Calculated properties

According to GGA-PBEsol, Hg₄ZnSe₂Te₃ (Imm2) (sheared by +1.5% between the [001] and [010] axes) (remark: without LO-TO splitting) has a maximum zone-center phonon frequency (no LO-TO splitting) of 180 cm⁻¹.
At the vdW-DF level, NaAuF2 (P63/mmc) (remark: without LO-TO splitting) shows a maximum zone-center phonon frequency (no LO-TO splitting) of 368 cm⁻¹.